Simulation summary

[GGA-PBEsol] polar orthorhombic (Pca21) HfO₂ with Ti on 6.25% of the cation sites, (001) film, +2% biaxial strain, one Hf₃₀Ti₂O₆₄ SQS (remark: not checked against measurements): ⟨ε^S⟩, static relative permittivity = 27.2, static relative permittivity ε_r along the film normal at constant strain = 27.4, tr(ε_∞)/3 = 5.25, κ along the long axis a (static, fixed strain) = 22.8, low-frequency dielectric constant along [010], clamped cell = 31.4, κ along the polar axis c (static, fixed strain) = 27.4
[GGA-PBEsol] monoclinic (P21/c) HfO₂ with La on 3.12% and Gd on 3.12% of cation sites and compensating vacancies on 1.56% of O sites, zero external stress, random alloy modelled by one Hf₃₀LaGdO₆₃ SQS: ⟨ε^S⟩, static relative permittivity = 18.7, smallest principal static relative permittivity, strain-clamped = 15.7, intermediate principal static κ at fixed strain = 19.6, largest eigenvalue of the static dielectric tensor at fixed strain = 20.9
[DFT-LDA] Y-doped ferroelectric orthorhombic ZrO₂ (Pca2_1, 12.5% of cation sites) with charge-compensating vacancies on 3.12% of the O sites and the dopants successively filling adjacent cation planes perpendicular to the a axis, σ = 0, Zr₂₈Y₄O₆₂ supercell (remark: the polar phase is strongly distorted): ⟨ε^S⟩, static relative permittivity = 27.0, tr(ε_∞)/3 = 5.31, κ along the long axis a (static, fixed strain) = 22.0, low-frequency dielectric constant along [010], clamped cell = 29.3, κ along the polar axis c (static, fixed strain) = 29.7
[r2SCAN+rVV10 with PBEsol's Born charges and ε∞] anatase TiO2 with 1 Er for Ti and 1 Ta for Ti in 8 formula units, lowest arrangement found, stress-free, space group P1, the ideal anatase cell's axes a ≤ b, single domain at 0 K and fixed strain (remark: this method missed its lab check; the cell is polar, so this may be a frozen ferroelectric's response): Tr(ε_static)/3 = 49.3, static k-value in the a direction = 54.9, static dielectric constant along b = 70.1, static dielectric tensor component ε_cc = 22.9
[r2SCAN+rVV10] Mg-substituted polar orthorhombic Hf₀.₅Zr₀.₅O₂ with Mg on 6.25% of cation sites and 3.12% of the O sites vacant to compensate it, (001) film, +2% biaxial strain, one Hf₁₅Zr₁₅Mg₂O₆₂ SQS (remark: not checked against measurements): ⟨ε^S⟩, static relative permittivity = 25.0, static relative permittivity ε_r along the film normal at constant strain = 27.0, tr(ε_∞)/3 = 4.74, κ along the long axis a (static, fixed strain) = 20.9, low-frequency dielectric constant along [010], clamped cell = 27.2, κ along the polar axis c (static, fixed strain) = 27.0
[GGA-PBEsol] Al-doped ferroelectric orthorhombic HfO₂ (Pca2_1, 12.5% of cation sites) with charge-compensating vacancies on 3.12% of the O sites and the dopants successively filling adjacent cation planes perpendicular to the a axis, σ = 0, Hf₂₈Al₄O₆₂ supercell: ⟨ε^S⟩, static relative permittivity = 24.7, κ along the long axis a (static, fixed strain) = 19.2, low-frequency dielectric constant along [010], clamped cell = 25.7, κ along the polar axis c (static, fixed strain) = 29.3
[DFT-LDA] Y-substituted polar orthorhombic Hf₀.₅Zr₀.₅O₂ with Y on 6.25% of cation sites and 1.56% of the O sites vacant to compensate it, (111) film, -2% biaxial strain, one Hf₁₅Zr₁₅Y₂O₆₃ SQS (remark: not checked against measurements): ⟨ε^S⟩, static relative permittivity = 22.3, static relative permittivity ε_r along the film normal at constant strain = 22.7, tr(ε_∞)/3 = 5.25, κ along the long axis a (static, fixed strain) = 19.1, low-frequency dielectric constant along [010], clamped cell = 23.3, κ along the polar axis c (static, fixed strain) = 24.5
[GGA-PBEsol] polar orthorhombic (Pca21) HfO₂ with Ti on 18.8% of the cation sites, zero external stress, random alloy modelled by one Hf₂₆Ti₆O₆₄ SQS: ⟨ε^S⟩, static relative permittivity = 28.9, κ along the long axis a (static, fixed strain) = 25.0, low-frequency dielectric constant along [010], clamped cell = 32.6, κ along the polar axis c (static, fixed strain) = 29.0
[r2SCAN+rVV10 with PBEsol's Born charges and ε∞] perovskite-phase SrHfO₃ with 2 lanthanum substituted for strontium and 1 strontium vacancy for every 8 formula units, most stable configuration found, fully relaxed, Pm symmetry, pseudocubic a ≤ b ≤ c, clamped single-domain values at 0 K (remark: this method missed its lab check): Tr(ε_static)/3 = 26.8, static k-value in the a direction = 27.3, static dielectric constant along b = 28.8, static dielectric tensor component ε_cc = 24.3
[DFT-LDA] polar orthorhombic HfO₂ (space group Pca2_1) with 6.25% of the cations replaced by Sc and 3.12% of the anions replaced by F, zero external stress, random alloy modelled by one Hf₃₀Sc₂O₆₂F₂ SQS: ⟨ε^S⟩, static relative permittivity = 20.6, κ along the long axis a (static, fixed strain) = 18.6, low-frequency dielectric constant along [010], clamped cell = 22.3, κ along the polar axis c (static, fixed strain) = 20.9
[GGA-PBEsol] polar orthorhombic (Pca21) Hf0.5Zr0.5O2 with Lu on 18.8% of the cation sites and compensating vacancies on 4.69% of the O sites, stress-free, one quasi-random Hf13Zr13Lu6O61 cell (remark: the polar phase is strongly distorted): ⟨ε^S⟩, static relative permittivity = 25.4, κ along the long axis a (static, fixed strain) = 22.2, low-frequency dielectric constant along [010], clamped cell = 25.8, κ along the polar axis c (static, fixed strain) = 28.1
[GGA-PBEsol] Mg-doped rutile TiO₂ with 1 Mg replacing Ti and 1 O vacancy per 8 formula units, lowest-energy ordering found, stress-free Cm structure, ideal rutile setting with a ≤ b, clamped single-domain response at 0 K (remark: the same calculation in r2SCAN+rVV10 missed its lab check; the cell is polar, so this may be a frozen ferroelectric's response; undoped rutile TiO2 comes out much too soft): Tr(ε_static)/3 = 104, static k-value in the a direction = 87.3, static dielectric constant along b = 87.3, static dielectric tensor component ε_cc = 138
[DFT-LDA] P42/nmc ZrO₂ containing 6.25 cation% La, compensating O vacancies on 1.56% and further uncompensated O vacancies on 1.56% of the O sites, zero external stress, random alloy modelled by one Zr₃₀La₂O₆₂ SQS (remark: the same calculation in r2SCAN+rVV10 missed its lab check): ⟨ε^S⟩, static relative permittivity = 41.6, smallest principal static relative permittivity, strain-clamped = 22.9, intermediate principal static κ at fixed strain = 46.8, largest eigenvalue of the static dielectric tensor at fixed strain = 55.2
[r²SCAN] charge-compensated Er-doped tetragonal HfO₂ (P42/nmc) with Er on 6.25% of cation sites and vacancies on 1.56% of O sites, film constrained in plane to the (111) net of the polar phase, biaxially strained by +2%, own lowest-energy orientation, alloy modeled by one Hf₃₀Er₂O₆₃ SQS (remark: the same calculation in r2SCAN+rVV10 missed its lab check; the tetragonal cell is distorted, and is tetragonal only on average): ⟨ε^S⟩, static relative permittivity = 28.6, out-of-plane static permittivity at fixed strain, fourfold axis about 55° from the film normal = 25.2, smallest principal static relative permittivity, strain-clamped = 19.4, intermediate principal static κ at fixed strain = 29.8, largest eigenvalue of the static dielectric tensor at fixed strain = 36.5
[r²SCAN] tetragonal (P42/nmc) ZrO2 with La on 6.25% of the cation sites and H on 3.12% of the anion sites, stress-free, one quasi-random Zr30La2O62H2 cell (remark: the same calculation in r2SCAN+rVV10 missed its lab check): ⟨ε^S⟩, static relative permittivity = 62.4, smallest principal static relative permittivity, strain-clamped = 20.5, intermediate principal static κ at fixed strain = 75.0, largest eigenvalue of the static dielectric tensor at fixed strain = 91.6
[r²SCAN] monoclinic (P21/c) Hf0.5Zr0.5O2 with Sr on 3.12% of the cation sites and compensating vacancies on 1.56% of the O sites, clamped to the polar phase's (111) plane at -1% biaxial strain, in its own lowest orientation, one quasi-random Zr16Hf15SrO63 cell (remark: not checked against measurements; the monoclinic phase is strongly distorted): ⟨ε^S⟩, static relative permittivity = 24.5, static relative permittivity perpendicular to the film, strain fixed, long axis ~55° and twofold axis ~55° from the normal, normal in its acute angle = 22.5, tr(ε_∞)/3 = 4.64, smallest principal static relative permittivity, strain-clamped = 16.6, intermediate principal static κ at fixed strain = 23.5, largest eigenvalue of the static dielectric tensor at fixed strain = 33.5
[r2SCAN+rVV10 with PBEsol's Born charges and ε∞] CaTiO₃ perovskite (2 Al_Ti + 1 O vacancy per 8 f.u.), most stable configuration found, fully relaxed, P1 symmetry, pseudocubic a ≤ b ≤ c, clamped single-domain values at 0 K (remark: this method missed its lab check; a very soft mode makes the permittivity uncertain along one axis; the cell is polar, so this may be a frozen ferroelectric's response; r2SCAN+rVV10 overestimates undoped CaTiO3's permittivity): Tr(ε_static)/3 = 141, static k-value in the a direction = 64.1, static dielectric constant along b = 73.5, static dielectric tensor component ε_cc = 284
[r2SCAN+rVV10] P42/nmc ZrO₂ containing 3.12 cation% Ca, compensating O vacancies on 1.56% and further uncompensated O vacancies on 3.12% of the O sites, zero external stress, random alloy modelled by one Zr₃₁CaO₆₁ SQS (remark: this method missed its lab check): ⟨ε^S⟩, static relative permittivity = 45.7, smallest principal static relative permittivity, strain-clamped = 20.1, intermediate principal static κ at fixed strain = 54.1, largest eigenvalue of the static dielectric tensor at fixed strain = 62.8
[r2SCAN+rVV10] ZrO₂:Y,V (3.12 and 3.12 cat%, respectively) in the monoclinic P21/c phase, zero external stress, random alloy modelled by one Zr₃₀YVO₆₄ SQS: ⟨ε^S⟩, static relative permittivity = 21.1, smallest principal static relative permittivity, strain-clamped = 16.7, intermediate principal static κ at fixed strain = 22.2, largest eigenvalue of the static dielectric tensor at fixed strain = 24.2
[DFT-LDA] Hf₀.₅Zr₀.₅O₂:Dy (12.5 cat%) in the monoclinic P21/c phase with compensating V_O on 3.12% of sites, zero external stress, random alloy modelled by one Hf₁₄Zr₁₄Dy₄O₆₂ SQS: ⟨ε^S⟩, static relative permittivity = 18.1, smallest principal static relative permittivity, strain-clamped = 15.6, intermediate principal static κ at fixed strain = 18.5, largest eigenvalue of the static dielectric tensor at fixed strain = 20.3
[r2SCAN+rVV10] cation-codoped polar orthorhombic Hf₀.₅Zr₀.₅O₂ containing Lu (12.5% of cation sites) and Nb (12.5% of cation sites), zero external stress, random alloy modelled by one Hf₁₂Zr₁₂Lu₄Nb₄O₆₄ SQS: ⟨ε^S⟩, static relative permittivity = 24.5, κ along the long axis a (static, fixed strain) = 21.5, low-frequency dielectric constant along [010], clamped cell = 26.7, κ along the polar axis c (static, fixed strain) = 25.5
[r2SCAN+rVV10] tetragonal (P42/nmc) ZrO2 with Sr on 3.12% of the cation sites and W on 3.12% of the cation sites, stress-free, one quasi-random Zr30SrWO64 cell (remark: this method missed its lab check; functionals disagree widely): ⟨ε^S⟩, static relative permittivity = 44.5, smallest principal static relative permittivity, strain-clamped = 20.5, intermediate principal static κ at fixed strain = 53.8, largest eigenvalue of the static dielectric tensor at fixed strain = 59.3
[DFT-LDA] perovskite SrSnO3, (001) film at -2% biaxial strain, space group P21/m, pseudocubic axes a ≤ b, single domain at 0 K and fixed strain (remark: not checked against measurements): Tr(ε_static)/3 = 15.3, zero-frequency dielectric constant for E ⊥ film plane = 17.0, static k-value in the a direction = 13.9, static dielectric constant along b = 14.9, static dielectric tensor component ε_cc = 17.0
[GGA-PBEsol] Cd-substituted polar orthorhombic Hf₀.₅Zr₀.₅O₂ with Cd on 6.25% of cation sites and 3.12% of the O sites vacant to compensate it, zero external stress, random alloy modelled by one Hf₁₅Zr₁₅Cd₂O₆₂ SQS: ⟨ε^S⟩, static relative permittivity = 23.8, κ along the long axis a (static, fixed strain) = 21.3, low-frequency dielectric constant along [010], clamped cell = 24.9, κ along the polar axis c (static, fixed strain) = 25.1
[HSE] t-phase HfO₂ (P42/nmc) doped with 6.25% La (cation-site basis) and 3.12% F (anion-site basis), zero external stress, random alloy modelled by one Hf₃₀La₂O₆₂F₂ SQS (remark: the same calculation in r2SCAN+rVV10 missed its lab check; the tetragonal cell is distorted, and is tetragonal only on average; linear only in small fields; functionals disagree widely): ⟨ε^S⟩, static relative permittivity = 29.2, smallest principal static relative permittivity, strain-clamped = 17.8, intermediate principal static κ at fixed strain = 32.2, largest eigenvalue of the static dielectric tensor at fixed strain = 37.7
[GGA-PBEsol] monoclinic (P21/c) HfO2 with Sc on 6.25% of the cation sites and compensating vacancies on 1.56% of the O sites, clamped to the polar phase's (111) plane at +3% biaxial strain, in its own lowest orientation, one quasi-random Hf30Sc2O63 cell (remark: not checked against measurements): ⟨ε^S⟩, static relative permittivity = 19.3, static permittivity normal to the film at fixed strain, with its long axis at about 55° to the film's normal, its twofold axis at about 55° to the film's normal and the normal within its obtuse angle = 19.3, tr(ε_∞)/3 = 5.04, smallest principal static relative permittivity, strain-clamped = 15.9, intermediate principal static κ at fixed strain = 20.1, largest eigenvalue of the static dielectric tensor at fixed strain = 22.0
[r2SCAN+rVV10] cerium-doped Hf₀.₅Zr₀.₅O₂, monoclinic P21/c polymorph, 6.25% cation-site doping, zero external stress, random alloy modelled by one Hf₁₅Zr₁₅Ce₂O₆₄ SQS: ⟨ε^S⟩, static relative permittivity = 19.4, smallest principal static relative permittivity, strain-clamped = 16.1, intermediate principal static κ at fixed strain = 20.2, largest eigenvalue of the static dielectric tensor at fixed strain = 21.9
[r2SCAN+rVV10 with PBEsol's Born charges and ε∞] rutile TiO2 with 1 Al for Ti and 1 Ta for Ti in 8 formula units, lowest arrangement found, (110) film at +2% biaxial strain, space group P1, the ideal rutile cell's axes a ≤ b, single domain at 0 K and fixed strain (remark: this method missed its lab check; for one orientation of the dopants; the cell is polar, so this may be a frozen ferroelectric's response; undoped rutile TiO2 comes out much too soft): Tr(ε_static)/3 = 256, zero-frequency dielectric constant for E ⊥ film plane = 176, static k-value in the a direction = 201, static dielectric constant along b = 332, static dielectric tensor component ε_cc = 236
[HSE] polar orthorhombic (Pca21) ZrO2 with Ge on 3.12% of the cation sites and uncompensated vacancies on 1.56% of the O sites, stress-free, one quasi-random Zr31GeO63 cell (remark: not checked against measurements): ⟨ε^S⟩, static relative permittivity = 25.0, tr(ε_∞)/3 = 4.71, κ along the long axis a (static, fixed strain) = 21.9, low-frequency dielectric constant along [010], clamped cell = 26.2, κ along the polar axis c (static, fixed strain) = 26.9
[DFT-LDA] tetragonal P42/nmc phase of ZrO₂ with Si on 6.25% of the cation sublattice and charge-uncompensated vacancies on 3.12% of the O sublattice, zero external stress, random alloy modelled by one Zr₃₀Si₂O₆₂ SQS (remark: the same calculation in r2SCAN+rVV10 missed its lab check): ⟨ε^S⟩, static relative permittivity = 34.4, smallest principal static relative permittivity, strain-clamped = 28.4, intermediate principal static κ at fixed strain = 33.0, largest eigenvalue of the static dielectric tensor at fixed strain = 42.0
[r2SCAN+rVV10] cation-codoped polar orthorhombic HfO₂ containing La (6.25% of cation sites) and Nb (6.25% of cation sites), (001) film, 0% biaxial strain, one Hf₂₈La₂Nb₂O₆₄ SQS (remark: not checked against measurements): ⟨ε^S⟩, static relative permittivity = 23.5, static relative permittivity ε_r along the film normal at constant strain = 24.1, tr(ε_∞)/3 = 4.84, κ along the long axis a (static, fixed strain) = 20.6, low-frequency dielectric constant along [010], clamped cell = 25.7, κ along the polar axis c (static, fixed strain) = 24.1
[GGA-PBEsol] tetragonal ZrO₂:Ge (P42/nmc, Ge at 6.25% of cations), film constrained in plane to the (111) net of the polar phase, biaxially strained by -1%, own lowest-energy orientation, alloy modeled by one Zr₃₀Ge₂O₆₄ SQS (remark: the same calculation in r2SCAN+rVV10 missed its lab check; functionals disagree widely): ⟨ε^S⟩, static relative permittivity = 49.7, out-of-plane static permittivity at fixed strain, fourfold axis about 55° from the film normal = 62.6, smallest principal static relative permittivity, strain-clamped = 20.1, intermediate principal static κ at fixed strain = 45.2, largest eigenvalue of the static dielectric tensor at fixed strain = 83.9